First-principles data

Within LC-ωPBE-D3(BJ)/SMD//B3LYP-D4, the acid hydrolysis of the Si–F bond in SiH2(SiH3)–F (a cluster model of halogen-etched silicon) by H3O⁺ in aqueous solution (3 added explicit waters, c(etchant) = 1 mol/L, along the associative path) (remark: this method missed its lab check; probably too high, as the hydronium must stay beside the bond) is found to have a complexation free energy at 25 °C (reactant complex minus separated reactants) of 35.2 kJ mol⁻¹, a Gibbs energy of the addition intermediate at 25 °C measured from the isolated reactants of 49.1 kJ mol⁻¹, a Gibbs free energy ΔG at 25 °C of the second transition state, in which the Si–F bond breaks and H is transferred, referenced to infinitely separated reactants of 69.0 kJ mol⁻¹ and a Gibbs free energy of the product complex relative to the separated reactants at 25 °C of 62.8 kJ mol⁻¹.